A (11-20) slab of francium chromium selenide (FrCrSe2) (R-3m) (5.8 Å film) was studied in DFT-r2SCAN, where its specific surface energy equals 0.37 J/m^2.

A neutral oxygen vacancy (next to 1 U) in a sheet of UB2O6 (uranyl metaborate) (27-atom cell) was studied in PBEsol+SOC (remark: doubtful: the moment doesn't fit the electron count, so bands are partly filled on this k-mesh), where its net μ_spin per cell equals 1.411 Bohr magnetons, its maximum spin magnetic moment on a single atom equals 1.165 Bohr magnetons and its maximum magnitude of the site-projected orbital moment equals 1.375 Bohr magnetons.

A (110) slab of Ba4Mg5La intermetallic (P4/mmm) (11.8 Å film) was studied in DFT-r2SCAN, where its work function φ equals 2.53 eV.

Within r²SCAN+D3(BJ)-ATM+SOC, Y2IrGa3 intermetallic (P63/mmc) is found to have an electronic DOS in a window of about ±0.4 eV centered on the Fermi energy of 0.420 states/eV per atom.

The neutral scandium self-interstitial in scandium iron tin oxide (ScFe2SnO6) (R3) (40-atom cell, from the pure elements) was studied in DFT-HSE06 (remark: doubtful: it includes the strain energy of another functional's geometry), where its energy of formation equals -2.86 eV.

A (001) slab of AuAg intermetallic (Imma) (14.2 Å film) was studied in DFT-r2SCAN, where its average nearest-neighbor distance equals 2.882 Å, its slab thickness d between the centres of the outermost atoms equals 12.35 Å and its minimum atomic pair distance r_min equals 2.851 Å.

The (001) surface of Ba3Ga2Si4 (C2/m) (8.8 Å film) was studied in r²SCAN+SOC (remark: doubtful: it includes the strain energy of another functional's geometry), where its specific surface energy equals 0.56 J/m^2.

Within DFT-r2SCAN, a neutral zinc-on-germanium antisite defect in ruthenium zinc tin germanide (Ru4Zn2SnGe) (P4/mmm) (32-atom cell) is found to have an electronic DOS in a window of about ±0.4 eV centered on the Fermi energy of 0.940 states/eV per atom.